Calculated properties

LDA run on ordered AgIn0.5Ga0.5Te2 (#82) finished: calculated energy of the lowest unoccupied state relative to the highest occupied state = 0.183 eV
PBE+D3(BJ) run on BiSb3Te6 (#8), Va_{Te}^{×} (site 4 of 6), 30-atom host supercell finished: calculated energy of the lowest unoccupied state relative to the highest occupied state = 0.142 eV
GFN1-xTB (tight binding) run on ordered Ge0.25Si0.75 (#187), As_{Si} (next to 1 Ge and 3 Si), 1-in-24 replacement finished: calculated energy of the lowest unoccupied state relative to the highest occupied state = 0.000 eV
r²SCAN run on SrHfSb2Te2 (#99), Te_{Sb}^{×}, 24-atom host supercell finished: calculated energy of the lowest unoccupied state relative to the highest occupied state = 0.000 eV
PBE run on WMo2Si6 (#21), Va_{Mo}^{×}, 36-atom host supercell finished: calculated energy of the lowest unoccupied state relative to the highest occupied state = 0.000 eV
HSE03 run on ordered Ge0.5Si0.5O2 (#65), Bi_{Ge}, 1-in-4 replacement finished: calculated energy of the lowest unoccupied state relative to the highest occupied state = 0.000 eV
LDA run on MoSeTe, Br_{Te} (site 1 of 2) in a sheet, x_Br = 25% finished: calculated energy of the lowest unoccupied state relative to the highest occupied state = 0.000 eV
PBEsol run on CdPbSTe (#160), Bi_{Pb}, 1-in-7 replacement finished: calculated energy of the lowest unoccupied state relative to the highest occupied state = 0.000 eV